Computed values

| Compound | Symmetry | Case | Functional | Remark | Result |
|---|---|---|---|---|---|
| layered hexagonal (held flat) GaN with B on 2.08% of the cation sites | - | stress-free, one quasi-random Ga47BN48 cell | r2SCAN | not checked against measurements | energy difference from the wurtzite phase, E − E_wurtzite 483.8 meV per formula unit |
| splitting of a free YOBr molecule into neutral YO and Br fragments | - | - | r2SCAN-D4//ωB97X-D3(BJ) | not checked against measurements | bond cleavage energy at 0 K 4.18 eV |
| the aqueous cleavage of the Ge-H bond of Ge(OH)3-H by OH⁻ | - | 3 further explicit waters, etchant at 1 mol/L, associative path | LC-ωPBE-D3(BJ)/SMD//B3LYP-D4 | this method missed its lab check | ΔGPC relative to isolated reactants (T = 25 °C) -6.6 kJ/mol |
| Si | - | C_Si–Au_Si pair, charge +1, Cs but nearly C3v symmetry, local vibrational mode: the 2nd highest of 2 | r2SCAN | - | proportion of the vibrational mode's kinetic energy localised on the carbon of the defect 0.78; greater of the fractional contributions to the mode kinetic energy from the 2 Si neighbours 1.96 Å away from the C of the defect 0.10; lesser of the fractional contributions to the mode kinetic energy from the 2 Si neighbours 1.96 Å away from the C of the defect 0.10; angle of the mode eigenvector to a ⟨110⟩ axis at the defect's carbon atom 0 degrees |
| V_O in a-In-Ga-Zn-O (In:Ga:Zn = 1:2:1) | - | simulation cell of 171 atoms, sample ID 1, Fermi level at the conduction band bottom, energies vs. ½O2 | HISS | a learned potential made the glass; not checked against measurements | formation plus migration energy for long-range diffusion, from the lowest-energy site, charge state +2 4.77 eV |
| PhSH adsorbed on hydroxylated α-Al2O3(0001), with 15.3 bridging OH per nm² | - | coverage 0.73 per nm², intact | r2SCAN+rVV10 | - | min. d(H···O), H-bond with the adsorbed molecule's S-H as the donor 2.16 angstrom; maximum change in S–H bond length upon adsorption 0.014 angstrom; maximum change in S–C bond length upon adsorption 0.011 angstrom |
| Ba-substituted perovskite SrTiO3 (4 Ba on Sr sites per 8 formula units) | - | one quasi-random cell, (110) film at +2% biaxial strain, space group Cc, pseudocubic axes a ≤ b | r2SCAN+rVV10 | not checked against measurements; for one orientation of the dopants; the cell is polar, so this may be a frozen ferroelectric's response; omits the quantum motion that keeps real SrTiO3 non-polar; includes local shifts around the defects | P_ionic from formal oxidation states 26.1 μC cm⁻² |
| AlHMe2 adsorbed on bare Ru(0001) | - | coverage 0.99 per nm², reacted: split into AlCH4 (on Ru) and CH3 (on Ru), 1 Al-C bond opened | vdW-DF2 | the same calculation in r2SCAN+rVV10 missed its lab check; counts from the monomer, though the vapour can be largely dimers; other products may be lower | reactive chemisorption energy, gas-phase reference (negative = exothermic) -1.96 eV |
| β-Si3N4(0001) with 6.0 OH and 6.0 NH per nm² | - | reaction O-H* + Ru(PhEt)(Et-chd) → O-Ru(Et-chd)(PhEt·H)* (Ru(PhEt)(Et-chd) = (1-ethyl-1,4-cyclohexadiene)(ethylbenzene)ruthenium), 1.50 nm² cell | ωB97M-V//r2SCAN+rVV10 | r2SCAN+rVV10 missed its lab check on barriers; a lower path may exist; the slab has a lower form | surface reaction barrier starting from the adsorbed state 1.66 eV; transition-state energy relative to the separated reactants 0.64 eV |
| bond scission of adsorbed Al(CH3)Br that gives Al(CH3)* and Br* on molybdenum (110) | - | - | harmonic transition-state theory on optB88-vdW//rev-vdW-DF2 | the same calculation in rev-vdW-DF2 missed its lab check on barriers; a bond is so stretched that an adsorbate may be little more than its pieces | log₁₀ of the forward rate constant kf (s⁻¹) at 200 °C 12.3; log₁₀ of the forward rate constant kf (s⁻¹) at 300 °C 12.3; log₁₀ of the forward rate constant kf (s⁻¹) at 400 °C 12.3 |
| amorphous oxide with a metal composition of In:Ga:Zn = 1:3:2 | - | In atom (with a share of the trapped electrons; neighbours O at 2.08, 2.15, 2.24 and 2.64 Å; nearest metal Ga at 2.57 Å; 3.81 Å from the defect) at interstitial H (charge -1; as a hydroxyl; nearest metals Zn at 2.4 Å, Zn at 2.5 Å, Zn at 2.8 Å, In at 2.9 Å and Ga at 2.9 Å) | r2SCAN | such values missed their lab check, which had only other elements; a learned potential made the glass; metals trap two of the electrons, and in HSE06 such forms are almost never as stable as charge +1 | ¹¹⁵In nuclear quadrupole coupling constant (C_Q) -465 MHz; asymmetry parameter of the nuclear quadrupole interaction 0.32 |
| ZnGaInO4 | P2/m | H_i–V_Zn pair, ordered cations, spin moment of 1 μB in the +2 charge state and 0 μB in the +1 charge state | HISS | such values missed their lab check | Franck–Condon relaxation energy in charge state +2 after a vertical transition from charge state +1 1.15 eV; HR factor, q = +2, starting at the q = +1 geometry 36; effective vibrational energy ħΩ of the charge +2 state along the +2/+1 configuration coordinate 28 meV; Franck–Condon relaxation energy in charge state +1 after a vertical transition from charge state +2 1.41 eV; HR factor, q = +1, starting at the q = +2 geometry 40; effective vibrational energy ħΩ of the charge +1 state along the +2/+1 configuration coordinate 31 meV |
| gas-phase dissociation MoCpMe → MoMe + Cp | - | - | PBE0-D3(BJ)//ωB97X-D3(BJ) | not checked against measurements | bond cleavage energy at 0 K 3.14 eV |
| reaction Rh(EtCp)(chd)(g) + 9/4 CH3OH(g) → Rh(s) + 13/2 C2H4(g) + 9/4 CO(g) | - | chd: 1,3-cyclohexadiene | RPBE//rev-vdW-DF2 | this method missed its lab check, putting depositions too far uphill | ZPE-uncorrected reaction energy (electronic energies only) 3.53 eV; free energy of reaction, ΔGr, at 200 °C and a partial pressure of 1 bar for each gas -1.42 eV; free energy of reaction, ΔGr, at 300 °C and a partial pressure of 1 bar for each gas -2.33 eV; free energy of reaction, ΔGr, at 400 °C and a partial pressure of 1 bar for each gas -3.23 eV |
| 180° domain wall on (100) in polar orthorhombic (Pca21) ZrO2 | - | with the tetragonal pattern reversed and the polar layers in register, at -2% biaxial strain across the polar axis | HSE06 on r2SCAN+rVV10 geometries | not checked against measurements | computed bandgap (of a single domain, on the supercell's k-mesh) 5.50 eV; computed bandgap (with the walls, on the supercell's k-mesh) 5.32 eV; VBM energy measured from the VBM of a single domain 0.10 eV; conduction band minimum relative to that of a single domain -0.08 eV |
| α-cristobalite SiO2(101) with a surface NH2 density of 4.9 nm⁻² | - | gain peak (mostly the bend of NH bonded to two Si) in the infrared difference spectrum (after less before, reacting groups only, field normal to the surface, 20 cm-1 line width) of the step N-H* + SiMe3(NMe2) → N-SiMe3* + HNMe2, 1.6 nm² surface cell | r2SCAN+rVV10 | not checked against measurements; one of several forms of this termination; the product may have lower forms | per-cell gain in infrared absorption intensity, given as that of one equally tall line 110 km/mol |